## RbH4VO2F4 in C2/c, neutral F vacancy (site 2 of 2), 24-atom cell, from the pure elements
MS-PBEl results
remark: doubtful: it includes the strain energy of another functional's geometry
formation energy E_f: 4.90 eV